Simulation summary

With r2SCAN meta-GGA, we obtain for Ag2BaSe2 in P-3m1, no. 164 a formation energy from the elements of -1.04 eV/atom. Calculations on Ba2SrCa7Mg2 in I4mm with r2SCAN meta-GGA yield a formation energy from the elements of 0.00 eV/atom.